DFT results

WGa4 in Im-3m, neutral W-on-Ga antisite, 25-atom cell by r2SCAN meta-GGA (remark: doubtful) => net spin moment of the cell 2.97 μB, largest spin moment on one atom 1.749 μB
Co3N in P6322, no. 182, substitutional Zn on the Co site, 1/18 substitution by HSEsol => net spin moment of the cell 23 μB, largest spin moment on one atom 1.664 μB
TiSnS4 in P-3m1, Al substituting for Ti, 12.5% Al by mBEEF (remark: doubtful) => net spin moment of the cell 0.970 μB
SnPtO4 in I41md, no. 109, substitutional F on the O site (next to 1 Pt and 2 Sn), 1/16 substitution by DFT (PBEsol) (remark: doubtful: two programs disagree under PBEsol) => net spin moment of the cell 1 μB, largest spin moment on one atom 0.453 μB